DFT results

hexagonal Pr$_{5}$Zr$_{3}$Ni$_{16}$As$_{12}$ in P$\bar{6}$2m, hexagonal by r2SCAN → mean Bader charge (Pr) 1.56 e, mean Bader charge (Zr) 1.64 e, mean Bader charge (Ni) -0.16 e, mean Bader charge (As) -0.85 e
monoclinic Ba$_{2}$PtP$_{2}$ in C2/m, monoclinic by r2SCAN+rVV10 → mean Bader charge (Ba) 1.29 e, mean Bader charge (Pt) -0.78 e, mean Bader charge (P) -0.90 e